DFT results

Compound & Symmetry & Functional & Result \\
\hline
monoclinic LaMnPoO$_{6}$ & C2/c & r²SCAN+U & sizes of spin moments (with spin-orbit coupling, Mn) 3.34 μB \\
orthorhombic YSc$_{5}$Ni$_{2}$ & Cmcm & r²SCAN & mean Bader basin volume (Y) 20.1 Å³; mean Bader basin volume (Sc) 18.8 Å³; mean Bader basin volume (Ni) 30.5 Å³ \\
tetragonal Ca$_{4}$AgZn & P4/mmm & r²SCAN & field gradient Vzz (Ag) -1.53 ×10²¹ V/m²; field gradient's asymmetry (Ag) 0.00; field gradient Vzz (Zn) 0.16 ×10²¹ V/m²; field gradient's asymmetry (Zn) 0.00; quadrupole coupling size (Zn) 0.479 MHz; highest NQR line (Zn) 0.144 MHz \\
orthorhombic La$_{3}$RuAg & Pnma & r²SCAN & plasma frequency 2.15 eV; rms Fermi velocity 2.52 ×10⁵ m/s; resistivity times mean free path 28.6 ×10⁻¹⁶ Ω m²; lowest plasma frequency 1.83 eV; highest plasma frequency 2.59 eV; resistivity times mean free path along best axis 20.4 ×10⁻¹⁶ Ω m² \\